DFT results

Fd-3m La2Zr2O7(110) deposited on Pnma GaO2H(100); r2SCAN+rVV10 with HSE06 band edges; valence band step from GaO2H to La2Zr2O7 1.13 eV; conduction band step from GaO2H to La2Zr2O7 1.16 eV
Fm-3m RbI(100) deposited on I4/mmm Ba2ZrO4(001); r2SCAN+rVV10 with HSE06 band edges; valence band step from Ba2ZrO4 to RbI -0.70 eV; conduction band step from Ba2ZrO4 to RbI -0.70 eV